Computed values

Calculations on KInTe2 (space group I4/mcm) with HSEsol yield a calculated min. direct gap of 2.02 eV and a theoretical density of 5.07 g/cc. Calculations on cobalt(III) fluoride (space group C2/c) (j: 0.9, bands: r2scan, kelvin: 600) with r2SCAN+DMFT on the frontier bands at 600 K with J = 0.9 eV, paramagnetic yield a calculated electronic gap of the paramagnetic phase from dynamical mean-field theory applied to the frontier bands of 2.3 eV, a paramagnetic-state persistent on-site moment (one Cartesian component) from dynamical mean-field theory on the frontier bands of 4 μB and a single-axis instantaneous local moment (frontier-band DMFT) of 3.98 μB. Calculations on Ta2BAs (space group P6_3/mmc) with PBE yield a mean atomic volume of 14.9 Å^3/atom. Calculations on Zr6Bi6CaF44 (space group F-43m) with PBE0 yield a calculated Eg of 7.71 eV. Calculations on Co3Fe (space group P4/mmm) with r2SCAN yield a heat of formation of -0.11 eV/atom. Calculations on Ir3Hf (space group P6_3/mmc) with r2SCAN yield a theoretical density of 20.42 g/cc, a decomposition energy ΔEd (compound minus competing phases) of 41 meV per atom, a cohesive energy (E_coh) of 7.74 eV/atom and a D(EF) of 0.68 per eV per atom. Calculations on CaB2C4 (space group C2) with r2SCAN yield a net magnetization of 0.00 μB per atom. Calculations on CoNiF4 (space group P2_1/c) with r2SCAN yield a mean atomic volume of 10.3 Å^3/atom.